Simulation summary

Within r²SCAN+rVV10 and r²SCAN, Zn3In2S6 (P3m1) is found to have a frequency of the strongest IR mode of 225 cm-1, an intensity of the strongest IR band of 715 km/mol, a total infrared intensity of 3751 km/mol and a maximum polar-mode LO frequency ωLO of 404 cm-1.